DFT results

Within PBE+D4+SOC, ordered Cd0.5Zn0.5Se [P-4m2] is found to have a lowest optical phonon frequency at Γ (imaginary shown as negative) of 48.31 cm⁻¹.